First-principles data

* TiNbCN (space group C2/m), (100) surface, 8.7 Å film: r2SCAN meta-GGA theoretical band gap 0.0 eV
* Pt4NiCu4 (space group I4/mmm): PET-OMat-S (machine-learned potential) B0 190 GPa
* Pd-Ni-Sn compound PdNiSn (space group P2₁/m, monoclinic), (001) surface, t_film = 12.4 Å: HSE06 hybrid DFT theoretical band gap 0.0 eV
* GaAl₂P₂Sb (space group Cm, monoclinic): HSE06 hybrid DFT (remark: doubtful) hole eff. mass (directional harmonic avg.) 0.387 m_0
* Ta-Nb compound Ta₄Nb₅ (space group P3̄m1, trigonal), (101̄0) surface, t_film = 16.1 Å: HSE06 hybrid DFT (remark: doubtful: it includes the strain energy of another functional's geometry) specific surface energy 2.7 J/m^2
* Ag₂BrCl₃ (space group Pm, monoclinic), 2D sheet, N = 3 layers: r²SCAN+D4 cleavage energy 0.2 J/m^2
* Nb2IrS6 (space group C2/m): rev-vdW-DF2 volume 19 Å³ per atom
* Nb₃TeI₇ (space group P3m1, trigonal), 2D sheet, N = 3 layers: HSE12s (remark: doubtful: the gap is so narrow that the bands may be crossed or inverted) theoretical minimum direct band gap 0.085 eV